Within HSE06, γ'-MoC (space group P63/mmc) (at 8 GPa) (remark: without LO-TO splitting) is found to have a highest-frequency Γ mode without LO–TO splitting of 749 cm⁻¹.
B2PAs (space group No. 26) (ε_biax = +2.4% in the (001) plane, all other strains zero) was studied in r2SCAN (remark: without LO-TO splitting), where its highest-frequency Γ mode without LO–TO splitting equals 748 cm⁻¹.
Within r2SCAN, LiAsF6 (lithium hexafluoroarsenate) (space group No. 225) is found to have a cell volume per atom of 13.2 A^3/atom.
CdSn2Se2Te (space group No. 156) (-1.5% (0001) biaxial strain) was studied in r2SCAN-L, where its electronic density of states near the Fermi level (within about 0.2 eV) equals 0.037 states/eV per atom, its strain-induced change in total energy equals 3.660 meV atom⁻¹ and its mean in-plane stress (negative in compression) equals -1.117 GPa.
RhAlI6 (space group C2) was studied in LDA, where its harmonic average of the effective mass of holes over crystal directions equals 1.147 m_e, its GH equals 13.42 GPa, its modulus of elasticity (Hill average) equals 33.54 GPa and its polycrystalline Poisson's ratio ν (Hill average) equals 0.250.
ordered HgTe0.75Se0.25 (space group No. 215) was studied in HSE06, where its cell volume per atom equals 33.9 A^3/atom.
SrPtGe3 (space group I4mm) (at 5 GPa) was studied in SevenNet-0 (machine-learned potential), where its lowest zone-center optical phonon frequency (negative if imaginary) equals 53.63 cm⁻¹.
Na2TlPS4 (space group No. 121) was studied in SG4, where its calculated VBM–CBM gap equals 2.66 eV.
chalcopyrite zinc silicon nitride (P = 2.5 GPa) was studied in GW (G0W0@r2SCAN), where its calculated VBM–CBM gap equals 4.83 eV.
K2Zn2STe2 (space group No. 12) was studied in PBEsol, where its static k value equals 11.6.
CrGa2O4 (space group No. 164) was studied in r2SCAN+rVV10, where its lowest zone-center optical phonon frequency (negative if imaginary) equals 50.58 cm⁻¹.
SrAl2Te4 (space group No. 125) (-1% (110) biaxial strain) was studied in LDA, where its strain-induced change in total energy equals 1.749 meV atom⁻¹ and its mean in-plane stress (negative in compression) equals -0.770 GPa.
HfPbO4 (space group No. 119) was studied in PBEsol, where its formation enthalpy equals -2.16 eV atom⁻¹.
Within r2SCAN, Mg2Ti2Pd (space group No. 139) (remark: without LO-TO splitting) is found to have a highest-frequency Γ mode without LO–TO splitting of 260 cm⁻¹.
Within MACE-MPA-0 (machine-learned potential), TiVCr4 (space group No. 216) is found to have a GH of 60.25 GPa, a modulus of elasticity (Hill average) of 162.8 GPa, an elastic constant C11 of 244.6 GPa, an elastic constant C12 of 151.0 GPa, an elastic constant C44 of 71.33 GPa and a polycrystalline Poisson's ratio ν (Hill average) of 0.351.
Within MACE-MPA-0 (machine-learned potential), antifluorite dimagnesium carbide is found to have a cell volume per atom of 13.5 A^3/atom.
Within r2SCAN, CaYS2 (space group No. 123) is found to have a phonon-limited basal-plane resistivity at 300 K of 19.51 micro-ohm cm, a phonon-induced electrical resistivity in the c direction at 300 K of 16.15 micro-ohm cm, an electron-phonon coupling parameter of 0.324 and a mean free path of electrons at 300 K of 10.24 nm.
HfSn3Zr4C2 (space group No. 69) was studied in MACE-MPA-0 (machine-learned potential), where its formation enthalpy equals 0.01 eV atom⁻¹.
Within GLLB-SC, HfZrSi2O8 (space group I-4) is found to have a calculated lowest direct band-gap energy E_dir of 7.685 eV.
Within PBEsol, HfPdNiAl (space group F-43m) (remark: without LO-TO splitting) is found to have a highest-frequency Γ mode without LO–TO splitting of 259 cm⁻¹.
SrCa4Mg (space group No. 123) was studied in r2SCAN, where its electronic density of states near the Fermi level (within about 0.2 eV) equals 1.054 states/eV per atom, its polarization-averaged intraband plasma energy equals 3.800 eV, its in-plane Drude plasma frequency equals 3.971 eV, its bare c-axis plasma frequency ωp,c equals 3.430 eV, its orientation-averaged ρλ product equals 16.45 10⁻¹⁶ Ω m² and its resistivity–mean free path product in the basal plane equals 15.84 10⁻¹⁶ Ω m².
CoNiW2Sb4 (space group No. 164) was studied in SevenNet-l3i5 (machine-learned potential) (remark: doubtful: it relaxed to a cell whose proportions differ from the given one's by over 8%), where its bulk modulus B equals 103 GPa.
BN (boron nitride) (space group No. 160) was studied in r2SCAN, where its static k value equals 6.9. Experiment gives BN (phase not stated) a static permittivity of 7.1 (298 K, from infrared measurement).
In3Ga2N4As (space group No. 160) was studied in PET-OMAD-S (machine-learned potential), where its GH equals 42.42 GPa, its modulus of elasticity (Hill average) equals 113.3 GPa, its elastic constant C11 equals 177.2 GPa, its elastic constant C12 equals 94.56 GPa, its elastic constant C13 equals 67.82 GPa and its elastic constant C33 equals 219.6 GPa.